- interstitial hydrogen in amorphous indium zinc oxide (In:Zn = 1:5), charge -1, with H bonded to Zn at 1.61 Å, Zn at 1.70 Å, and 2.33 Å from the nearest O: r²SCAN (remark: a learned potential made the glass; this method's wavenumbers just missed their lab check) wavenumber of the stiffest harmonic H mode 1624 cm-1, QTAIM charge of H -0.41 e
- an O vacancy holding one H in amorphous In-Ga-Zn oxide (In:Ga:Zn = 2:1:1), charge -1, with H bonded to Zn at 1.70 Å, In at 1.85 Å, In at 2.26 Å, and 2.37 Å from the nearest O: r²SCAN (remark: a learned potential made the glass; this method's wavenumbers just missed their lab check) wavenumber of the stiffest harmonic H mode 1546 cm-1, QTAIM charge of H -0.47 e
- an O vacancy holding one H in amorphous InGaZnO4 (cooled at 3 K/ps), charge +1, with H bonded to Zn at 1.69 Å, In at 2.00 Å, and 2.72 Å from the nearest O: r²SCAN (remark: a learned potential made the glass; this method's wavenumbers just missed their lab check) wavenumber of the stiffest harmonic H mode 1368 cm-1, QTAIM charge of H -0.44 e
- H_i defect in amorphous In-Ga-Zn oxide, cation ratio In:Ga:Zn = 5:1:3, charge -1, with H bonded to In at 1.78 Å, Zn at 1.86 Å, and 2.48 Å from the nearest O: r²SCAN (remark: a learned potential made the glass; this method's wavenumbers just missed their lab check) wavenumber of the stiffest harmonic H mode 1599 cm-1, QTAIM charge of H -0.39 e
- interstitial H in amorphous Ga-Zn oxide (Ga:Zn = 1:1), charge -1, with H bonded to Zn at 1.58 Å, Zn at 1.80 Å, and 2.59 Å from the nearest O: r²SCAN (remark: a learned potential made the glass; this method's wavenumbers just missed their lab check) wavenumber of the stiffest harmonic H mode 1742 cm-1, QTAIM charge of H -0.42 e
- interstitial H in amorphous Ga-Zn oxide (Ga:Zn = 5:1), charge -1, with H bonded to Zn at 1.71 Å, Ga at 1.74 Å, and 2.37 Å from the nearest O: r²SCAN (remark: a learned potential made the glass; this method's wavenumbers just missed their lab check) wavenumber of the stiffest harmonic H mode 1524 cm-1, QTAIM charge of H -0.49 e
- one H atom captured in an O vacancy in a-InGaZnO_x (In:Ga:Zn = 1:3:2), charge +1, with H bonded to Ga at 1.67 Å, Ga at 1.72 Å, and 2.69 Å from the nearest O: r²SCAN (remark: a learned potential made the glass; this method's wavenumbers just missed their lab check) wavenumber of the stiffest harmonic H mode 1617 cm-1, QTAIM charge of H -0.46 e
- one H atom captured in an O vacancy in a-InGaZnO_x (In:Ga:Zn = 10:1:1), charge -1, with H bonded to In at 1.86 Å, In at 2.07 Å, and 2.54 Å from the nearest O: r²SCAN (remark: a learned potential made the glass; this method's wavenumbers just missed their lab check) wavenumber of the stiffest harmonic H mode 1373 cm-1, QTAIM charge of H -0.47 e
- H_i defect in amorphous In-Ga-Zn oxide, cation ratio In:Ga:Zn = 1:1:2, charge -1, with H bonded to Zn at 1.66 Å, Zn at 1.68 Å, and 2.49 Å from the nearest O: r²SCAN (remark: a learned potential made the glass; this method's wavenumbers just missed their lab check) wavenumber of the stiffest harmonic H mode 1626 cm-1, QTAIM charge of H -0.44 e
- H_O in a-InGaO (In:Ga = 1:5), charge +1, with H bonded to Ga at 1.63 Å, Ga at 1.75 Å, and 2.43 Å from the nearest O: r²SCAN (remark: a learned potential made the glass; this method's wavenumbers just missed their lab check) wavenumber of the stiffest harmonic H mode 1750 cm-1, QTAIM charge of H -0.47 e
- H_O (one H on an O site) in amorphous Ga<sub>2</sub>O<sub>3</sub>, charge -1, with H bonded to Ga at 1.52 Å, and 2.39 Å from the nearest O: r²SCAN (remark: a learned potential made the glass; this method's wavenumbers just missed their lab check) wavenumber of the stiffest harmonic H mode 2074 cm-1, QTAIM charge of H -0.35 e
- H_i defect in amorphous In-Ga-Zn oxide, cation ratio In:Ga:Zn = 1:4:1, charge -1, with H bonded to In at 1.75 Å, and 2.40 Å from the nearest O: r²SCAN (remark: a learned potential made the glass; this method's wavenumbers just missed their lab check) wavenumber of the stiffest harmonic H mode 1732 cm-1, QTAIM charge of H -0.40 e
- one H atom captured in an O vacancy in a-InGaZnO_x (In:Ga:Zn = 2:1:2), charge +1, with H bonded to Ga at 1.57 Å, Zn at 2.03 Å, and 2.37 Å from the nearest O: r²SCAN (remark: a learned potential made the glass; this method's wavenumbers just missed their lab check) wavenumber of the stiffest harmonic H mode 1910 cm-1, QTAIM charge of H -0.43 e
- interstitial hydrogen in amorphous indium tungsten oxide (In:W = 5:1), charge -1, with H bonded to In at 1.89 Å, In at 1.96 Å, and 2.21 Å from the nearest O: r²SCAN (remark: a learned potential made the glass; this method's wavenumbers just missed their lab check) wavenumber of the stiffest harmonic H mode 1269 cm-1, QTAIM charge of H -0.40 e
- H_O in a-InGaO (In:Ga = 1:2), charge +1, with H bonded to Ga at 1.70 Å, Ga at 1.90 Å, In at 2.38 Å, and 2.43 Å from the nearest O: r²SCAN (remark: a learned potential made the glass; this method's wavenumbers just missed their lab check) wavenumber of the stiffest harmonic H mode 1583 cm-1, QTAIM charge of H -0.51 e
- interstitial hydrogen in amorphous indium gallium oxide (In:Ga = 3:1), charge -1, with H bonded to In at 1.85 Å, In at 1.85 Å, and 2.51 Å from the nearest O: r²SCAN (remark: a learned potential made the glass; this method's wavenumbers just missed their lab check) wavenumber of the stiffest harmonic H mode 1622 cm-1, QTAIM charge of H -0.41 e
- H_i defect in amorphous In-Ga-Zn oxide, cation ratio In:Ga:Zn = 3:2:1, charge -1, with H bonded to In at 1.73 Å, and 2.56 Å from the nearest O: r²SCAN (remark: a learned potential made the glass; this method's wavenumbers just missed their lab check) wavenumber of the stiffest harmonic H mode 1744 cm-1, QTAIM charge of H -0.34 e
- H_i defect in amorphous In-Ga-Zn oxide, cation ratio In:Ga:Zn = 4:1:1, charge -1, with H bonded to In at 1.83 Å, In at 2.01 Å, and 2.30 Å from the nearest O: r²SCAN (remark: a learned potential made the glass; this method's wavenumbers just missed their lab check) wavenumber of the stiffest harmonic H mode 1430 cm-1, QTAIM charge of H -0.43 e
- one H atom captured in an O vacancy in a-InGaZnO_x (In:Ga:Zn = 3:1:2), charge -1, with H bonded to In at 1.70 Å, Zn at 1.81 Å, In at 2.41 Å, and 2.17 Å from the nearest O: r²SCAN (remark: a learned potential made the glass; this method's wavenumbers just missed their lab check) wavenumber of the stiffest harmonic H mode 1989 cm-1, QTAIM charge of H -0.39 e
- H_O in a-InSnO (In:Sn = 9:1), charge +1, with H bonded to In at 1.82 Å, In at 2.08 Å, and 2.65 Å from the nearest O: r²SCAN (remark: a learned potential made the glass; this method's wavenumbers just missed their lab check) wavenumber of the stiffest harmonic H mode 1505 cm-1, QTAIM charge of H -0.43 e
- interstitial hydrogen in amorphous indium silicon oxide (In:Si = 5:1), charge -1, with H bonded to In at 1.91 Å, In at 1.93 Å, and 2.52 Å from the nearest O: r²SCAN (remark: a learned potential made the glass; this method's wavenumbers just missed their lab check) wavenumber of the stiffest harmonic H mode 1227 cm-1, QTAIM charge of H -0.41 e
- interstitial H in amorphous Ga-Zn oxide (Ga:Zn = 2:1), charge -1, with H bonded to Zn at 1.58 Å, Zn at 1.69 Å, and 2.47 Å from the nearest O: r²SCAN (remark: a learned potential made the glass; this method's wavenumbers just missed their lab check) wavenumber of the stiffest harmonic H mode 1766 cm-1, QTAIM charge of H -0.41 e
- H_i defect in amorphous In-Ga-Zn oxide, cation ratio In:Ga:Zn = 1:1:4, charge -1, with H bonded to Zn at 1.64 Å, Zn at 1.71 Å, and 2.58 Å from the nearest O: r²SCAN (remark: a learned potential made the glass; this method's wavenumbers just missed their lab check) wavenumber of the stiffest harmonic H mode 1676 cm-1, QTAIM charge of H -0.47 e
- H_i defect in amorphous In-Ga-Zn oxide, cation ratio In:Ga:Zn = 5:1:6, charge -1, with H bonded to In at 1.84 Å, Zn at 2.21 Å, and 2.63 Å from the nearest O: r²SCAN (remark: a learned potential made the glass; this method's wavenumbers just missed their lab check) wavenumber of the stiffest harmonic H mode 1358 cm-1, QTAIM charge of H -0.41 e